| Crystal | System | Theory | Remark | Activation barrier from the separately adsorbed reactants [eV] |
|---|---|---|---|---|
| *Al(C<sub>2</sub>H<sub>5</sub>)<sub>2</sub> + *IrF<sub>6</sub> → *Al(C<sub>2</sub>H<sub>5</sub>)<sub>2</sub>F + *IrF<sub>5</sub> on the mixed Al/Ir-terminated IrAl(110) surface | - | optB88-vdW//rev-vdW-DF2 | the same calculation in rev-vdW-DF2 missed its lab check; the surface itself rearranges | 0.26 |
| adsorbed NH<sub>3</sub> + adsorbed O → adsorbed NH<sub>2</sub> + adsorbed OH on Al-terminated Al<sub>3</sub>Ta(110) | - | r²SCAN+rVV10//rev-vdW-DF2 | the same calculation in rev-vdW-DF2 missed its lab check | 0.60 |
| Al(C<sub>2</sub>H<sub>5</sub>) + H → Al + C<sub>2</sub>H<sub>6</sub> (all species adsorbed on Al-terminated Al<sub>3</sub>Ti(110)) | - | rev-vdW-DF2 | this method missed its lab check | 1.70 |
| the reaction acac* + N2H4* → Hacac* + NH2NH* on Cu(111) | Hacac: acetylacetone (enol), acac: acetylacetonate | r²SCAN+rVV10//rev-vdW-DF2 | the same calculation in rev-vdW-DF2 missed its lab check; a lower minimum lies just before the saddle | 0.55 |
| H<sub>2</sub>O* + I* → HI* + OH* over the Al-terminated γ-TiAl (110) surface | - | r²SCAN+rVV10//rev-vdW-DF2 | the same calculation in rev-vdW-DF2 missed its lab check; a lower minimum lies just before the saddle; the slab's lower magnetic state isn't used | 0.71 |
| the reaction H2* + Cl* → HCl* + H* on Si-terminated tetragonal WSi2(112) | - | rev-vdW-DF2 | this method missed its lab check | 1.19 |
| surface reaction W(CH<sub>3</sub>)Cl<sub>4</sub>(ads) + H(ads) → WCl<sub>4</sub>(ads) + CH<sub>4</sub>(ads) on W(110) | - | r²SCAN+rVV10//rev-vdW-DF2 | the same calculation in rev-vdW-DF2 missed its lab check; the path may rise further; only an estimate, as no saddle converged | 1.50 |
| MoO<sub>2</sub>Br<sub>2</sub>* + H* → MoO<sub>2</sub>Br* + HBr* on the Si-terminated (10-11) surface of hexagonal MoSi<sub>2</sub> | - | r²SCAN+rVV10//rev-vdW-DF2 | the same calculation in rev-vdW-DF2 missed its lab check | 1.66 |